DFT results

When Mo(C6H6)2 adsorbed on a full inhibitor layer of bis(dimethylamino)dimethylsilane (bound by SiMe2(NMe2)2 + H* → SiC4H12N* + C2H7N; 2.1 per nm²) on amorphous SiO2 film surface with an areal OH density of 4.1/nm² (1.45 nm² cell, gas at 10 Pa) is calculated with transition-state theory on HSE06-D3(BJ)//r2SCAN+rVV10 (remark: not checked against measurements; a structure isn't fully relaxed; one patch of a glass that a learned potential made; the slab has a lower form; with estimated vibrations), the log10 of the equilibrium fractional coverage by the intact molecule, ignoring reactions (250 °C) is -5.7.